{"formula": "Mg4ZnS5", "sg": "C2/m", "case": "(100) surface, 21.2 Å film", "xc": "r²SCAN", "electron affinity χ [eV]": 3.5}
{"formula": "orthorhombic indium(I) iodide(100)", "sg": "No. 63", "case": "7.1-Å-thick slab", "xc": "PBE0@PBE", "electron affinity χ [eV]": 3.0}
{"formula": "monoclinic sodium antimonite(001)", "sg": "No. 15", "case": "4.4-Å-thick slab", "xc": "TPSS", "electron affinity χ [eV]": 2.2}
{"formula": "orthorhombic Cd3S2Se(100)", "sg": "No. 44", "case": "8.4-Å-thick slab", "xc": "r²SCAN", "electron affinity χ [eV]": 4.2}
{"formula": "GeSb2Se4", "sg": "R3m", "case": "sheet, 1 layer", "xc": "rev-vdW-DF2", "remark": "doubtful", "electron affinity χ [eV]": 5.0}
{"formula": "monoclinic Hf2Se6Zr", "sg": "No. 12", "case": "two-dimensional crystal, thickness 1 layer", "xc": "vdW-DF-C09", "electron affinity χ [eV]": 5.1}
{"formula": "orthorhombic Be3O4Zn(110)", "sg": "No. 38", "case": "5.1-Å-thick slab", "xc": "PBE", "electron affinity χ [eV]": 3.2}
{"formula": "monoclinic Mo2S3Se", "sg": "No. 6", "case": "two-dimensional crystal, 2 layers thick", "xc": "LDA", "remark": "doubtful", "electron affinity χ [eV]": 4.4}
{"formula": "tetragonal zirconium titanate(100)", "sg": "No. 119", "case": "7.8-Å-thick slab", "xc": "HSE06", "electron affinity χ [eV]": 3.2}
{"formula": "monoclinic Mo2SSe3", "sg": "No. 11", "case": "two-dimensional crystal, 2 layers thick", "xc": "HSE06@PBE", "electron affinity χ [eV]": 3.9}
{"formula": "GaNbO4", "sg": "Cmmm", "case": "(010) surface, 6.7 Å film", "xc": "PBE", "electron affinity χ [eV]": 4.5}
{"formula": "rhombohedral gallium(II) sulfide", "sg": "No. 160", "case": "two-dimensional crystal, 2 layers thick", "xc": "PBE+D3", "electron affinity χ [eV]": 3.7}
{"formula": "trigonal As2GaIn2Sb(11-20)", "sg": "No. 156", "case": "4.3-Å-thick slab", "xc": "PBEsol", "electron affinity χ [eV]": 3.7}
{"formula": "MgGeN2", "sg": "P3m1", "case": "(11-20) surface, 4.8 Å film", "xc": "PBEsol", "electron affinity χ [eV]": 4.3}
{"formula": "theta-alumina(100)", "case": "11.5-Å-thick slab", "xc": "PBE+D3(BJ)", "electron affinity χ [eV]": 2.6, "experiment": "Al2O3 (phase not stated): electron affinity 1 eV"}
{"formula": "Al4AsSb3", "sg": "R3m", "case": "(11-20) surface, 6.4 Å film", "xc": "HSE06", "electron affinity χ [eV]": 4.7}